Simulation summary

the study of adsorption in HSE06 (starting from r²SCAN's structures) predicts that the (110) surface of B2 NiGa (Pm-3m) (slab: large) has a DFT-HSE06 adsorption energy of atomic nitrogen of 1.13 eV, a DFT-HSE06 adsorption energy of atomic oxygen of 0.89 eV and a HSE06 adsorption energy difference ΔE_N* − ΔE_O* of 0.244 eV.